Computed values

Q: What does r²SCAN give for Hf4NbSe6TaTe6 (P1, No. 1)?
A: The mean density of states in a window of roughly ±0.4 eV centred on E_F is 0.390 states/eV per atom.

Task: estimate the HSE result for N4Nb2TiZr (P3m1, No. 156).
Answer: mean density of states in a window of roughly ±0.4 eV centred on E_F 0.211 states/eV per atom

Task: estimate the r²SCAN result for aluminum incorporated on the tin sublattice (site 2 of 3) in IrLa2Sn8 (Cmmm, No. 65) (1-in-24 replacement).
Answer: mean density of states in a window of roughly ±0.4 eV centred on E_F 0.378 states/eV per atom

Q: What does PBEsol+SOC give for CoCuFeGeSn (Pmma, No. 51)?
A: The mean density of states in a window of roughly ±0.4 eV centred on E_F is 0.729 states/eV per atom, the maximum spin magnetic moment on a single atom is 1.387 μB and the highest atom-resolved orbital moment m_L in absolute value is 0.059 μB.

Q: What does HSE give for Sr substituting for La (site 1 of 2) in MgLa3In12 (P4/mmm) (1 in 6)?
A: The mean density of states in a window of roughly ±0.4 eV centred on E_F is 0.366 states/eV per atom.

Task: estimate the MS-PBEl result for Pt2NiGe4 (R-3m).
Answer: mean density of states in a window of roughly ±0.4 eV centred on E_F 0.362 states/eV per atom

Task: estimate the TASK result for a neutral zirconium-on-hafnium antisite in As2Ge2HfZr (P4mm, No. 99) (24 atoms/cell).
Answer: mean density of states in a window of roughly ±0.4 eV centred on E_F 0.277 states/eV per atom

Task: estimate the HSE result for Ni6SnZn (P-6m2, No. 187).
Answer: mean density of states in a window of roughly ±0.4 eV centred on E_F 0.372 states/eV per atom, spin polarisation near the Fermi level -34.47 % and maximum spin magnetic moment on a single atom 0.687 μB

Task: estimate the GGA-PBEsol result for Pd6SnTe2 (P31m, No. 157).
Answer: mean density of states in a window of roughly ±0.4 eV centred on E_F 0.436 states/eV per atom

Q: What does optB88-vdW give for a neutral missing germanium atom (site 2 of 7) in Ge11Sn (Pmm2, No. 25) (24 atoms/cell)?
A: The mean density of states in a window of roughly ±0.4 eV centred on E_F is 0.209 states/eV per atom.

Q: What does HSE give for Sc substituting for Nb in Ta3NbW4 (Pmmm) (1 in 4)?
A: The mean density of states in a window of roughly ±0.4 eV centred on E_F is 0.679 states/eV per atom.

Task: estimate the MN12-SX result for aluminum incorporated on the nickel sublattice in LaNiSb2 (P4/nmm, No. 129) (doped with 25% aluminum).
Answer: mean density of states in a window of roughly ±0.4 eV centred on E_F 0.348 states/eV per atom

Task: estimate the HSE result for phosphorus incorporated on the nitrogen sublattice (site 6 of 6) in HfN6NbZr4 (P3m1, No. 156) (1-in-18 replacement).
Answer: mean density of states in a window of roughly ±0.4 eV centred on E_F 0.274 states/eV per atom

Q: What does r²SCAN+rVV10 give for Au substituting for Pt in L12 Pt3In (Pm-3m) (1 in 24)?
A: The mean density of states in a window of roughly ±0.4 eV centred on E_F is 0.647 states/eV per atom.

Q: What does DFT-LDA give for Al3CoMg2 (P6_3/mmc, No. 194)?
A: The mean density of states in a window of roughly ±0.4 eV centred on E_F is 0.504 states/eV per atom.

Task: estimate the HSE03 result for a neutral germanium-on-gold antisite (next to 6 Sb) in Au4GeSb3 (Pm-3m, No. 221) (32 atoms/cell) (remark: doubtful).
Answer: mean density of states in a window of roughly ±0.4 eV centred on E_F 0.429 states/eV per atom